Task: estimate the Stillinger-Weber (force field) result for rhombohedral Cd7S6Se in R3m, #160.
Answer: Hill-averaged shear modulus G_H 39.86 GPa, VRH Young's modulus 97.88 GPa, elastic modulus C11 115.8 GPa, elastic modulus C12 33.80 GPa, elastic modulus C13 30.09 GPa and elastic modulus C33 119.7 GPa

Task: estimate the SevenNet-l3i5 (machine-learned potential) result for tetragonal Ba2Cr2F2OSe2 in I4/mmm, #139 (remark: not the ground state).
Answer: Hill-averaged shear modulus G_H 25.70 GPa, VRH Young's modulus 69.22 GPa, elastic modulus C11 140.3 GPa, elastic modulus C12 66.69 GPa, elastic modulus C13 51.32 GPa and elastic modulus C33 86.36 GPa